compound & symmetry & method & result & measured \\
\hline
quadruple perovskite Mn$_4$Cu$_3$CaO$_{12}$ & Im$\bar{3}$, #204 & r2SCAN+U & density 5.72 g/cm³; energy above competing phases 1 meV/atom & - \\
orthorhombic AuAgRa$_2$ & Amm2, #38 & r2SCAN & density 8.35 g/cm³; energy above competing phases 8 meV/atom; cohesive energy 2.76 eV/atom; states at Fermi level 0.64 per eV per atom & - \\
YThP2 & P4/nmm & r2SCAN & density 6.56 g/cm³; cohesive energy 6.01 eV/atom; states at Fermi level 0.344 per eV per atom & - \\
monoclinic TeS$_2$ & C2, #5 & r2SCAN & density 3.60 g/cm³; energy above competing phases 59 meV/atom; cohesive energy 2.67 eV/atom & - \\
NaSc(SO4)2 & R3 & r2SCAN+rVV10 & density 2.36 g/cm³; cohesive energy 5.03 eV/atom & - \\
hexagonal CuSe & - & r2SCAN+rVV10 & density 6.04 g/cm³; cohesive energy 3.58 eV/atom; states at Fermi level 0.28 per eV per atom & density = 5.99 g/cm³ (klockmannite, natural mineral), cohesive energy = 603 kJ/mol (heats of formation) \\
cubic AlPtNb$_6$ & Pm$\bar{3}$, #200 & r2SCAN & density 9.34 g/cm³; cohesive energy 6.34 eV/atom; states at Fermi level 1.33 per eV per atom & - \\
beta-Hf$_2$O$_9$P$_2$ & - & r2SCAN & density 5.50 g/cm³; energy above competing phases 5 meV/atom; cohesive energy 6.58 eV/atom & - \\
rhombohedral SnAuLi$_3$ & R3m, #160 & r2SCAN+rVV10 & density 6.85 g/cm³; cohesive energy 2.85 eV/atom; states at Fermi level 0.232 per eV per atom & - \\
cubic Tl$_2$SeCl$_6$ & Fm$\bar{3}$m, #225 & r2SCAN+rVV10 & density 4.97 g/cm³; energy above competing phases -31 meV/atom; cohesive energy 2.58 eV/atom & - \\
trigonal PdNiSb$_2$ & P$\bar{3}$m1, #164 & PBEsol & density 9.19 g/cm³; states at Fermi level 0.46 per eV per atom & - \\
monoclinic PtLu$_5$Te$_4$ & C2/m, #12 & r2SCAN+rVV10 & density 9.68 g/cm³; energy above competing phases 22 meV/atom; cohesive energy 5.30 eV/atom; states at Fermi level 0.46 per eV per atom & - \\